According to DFT (r2SCAN), CaAl2Si2O8 in P-3c1 has an electron mass m* in the basal (ab) plane of 0.46 m₀ and a c-axis electron effective mass of 0.51 m₀.

According to r2SCAN+rVV10, Nb3SBr4Cl3 in P3m1 has an electron mass m* in the basal (ab) plane of 6.4 m₀ and a c-axis electron effective mass of 1.9 m₀.

At the r2SCAN+rVV10 level, C15H12BrNO2S in P-1 shows a me* (7° from [1−10]) of 3.3 m₀, a me* (4° from c*) of 19 m₀ and a me* (4° from [110]) of 27 m₀.

At the r2SCAN+rVV10 level, Na2PbNpCl8 in P2/m shows a me* (21° from [101]) of 26 m₀.

According to r2SCAN+rVV10, AgBr6TiTl in P312 has an electron mass m* in the basal (ab) plane of 2.7 m₀ and a c-axis electron effective mass of 2.5 m₀.

According to DFT (r2SCAN), AgCuO4Pb in Imma has an electron effective mass along [100] of 1.1 m₀, a me*[010] of 1.9 m₀ and a c-axis electron effective mass of 5.1 m₀.

At the r2SCAN+U level, Co2O8PaRe in Cmmm shows a c-axis electron effective mass of 0.93 m₀, a me*[010] of 3.1 m₀ and an electron effective mass along [100] of 31 m₀.

At the DFT (r2SCAN) level, Cs4O5Po in I4 shows an electron mass m* in the basal (ab) plane of 0.94 m₀ and a c-axis electron effective mass of 0.95 m₀.

According to r2SCAN+rVV10, C8H6N2O4 in C222_1 has an electron effective mass along [100] of 3.6 m₀ and a me*[010] of 35 m₀.

According to DFT (r2SCAN), BiHO12P4 in P-1 has a me* (13° from [1−11]) of 1.4 m₀, a me* (24° from [110]) of 2.0 m₀ and a me* (13° from [1−1−1]) of 5.9 m₀.

According to r2SCAN+rVV10, AtCl2CsCu2 in P2_1/m has an electron effective mass in a direction tilted 6 degrees from the a axis of 0.28 m₀, a me*[010] of 0.38 m₀ and a me* (6° from c*) of 0.49 m₀.

At the r2SCAN+rVV10 level, CeLaLi2Se4 in P2/m shows an electron effective mass perpendicular to the bc plane of 0.64 m₀, a me*[010] of 0.81 m₀ and a c-axis electron effective mass of 0.84 m₀.